First-principles data

- tetragonal In₂Cu₃PdZr₂ [P4̄m2, no. 115]: DFT (r2SCAN) highest phonon energy 27 meV